NaZnP (space group P4/nmm) (temperature: 300) was studied in Boltzmann equation in PET-MAD (on a structure that the potential relaxed and DFT didn't), where its phonon mean free path at 50% cumulative lattice thermal conductivity at 300 K (BTE, machine-learning potential) equals 16.4 nm.

Within Boltzmann equation in PET-MAD (on a structure that the potential relaxed and DFT didn't), LiScO2 (space group I41/amd) (temperature: 300) is found to have a phonon mean free path at 50% cumulative lattice thermal conductivity at 300 K (BTE, machine-learning potential) of 21.6 nm.

YAgS2 (space group P3m1) (temperature: 300) was studied in Boltzmann equation in PET-OMAD (on a structure that the potential relaxed and DFT didn't), where its phonon mean free path at 50% cumulative lattice thermal conductivity at 300 K (BTE, machine-learning potential) equals 9.5 nm.

Within Boltzmann equation in PET-MAD (on a structure that the potential relaxed and DFT didn't), K4BeP2 (space group R-3m) (temperature: 300) is found to have a phonon mean free path at 50% cumulative lattice thermal conductivity at 300 K (BTE, machine-learning potential) of 11.6 nm.

Within Boltzmann equation in PET-MAD (on a structure that the potential relaxed and DFT didn't), half-Heusler LiMgBi (temperature: 300) is found to have a phonon mean free path at 50% cumulative lattice thermal conductivity at 300 K (BTE, machine-learning potential) of 120.8 nm.